DFT results

Calculations on a (11$\bar{2}$0)-oriented surface of CoFe (R$\bar{3}$m) (7.4-Å-thick slab) with PBEsol yield an average distance from each atom to its closest neighbor of 2.390 Å, a slab thickness d between the centres of the outermost atoms of 6.221 Å and a minimum atomic pair distance r$_{min}$ of 2.335 Å.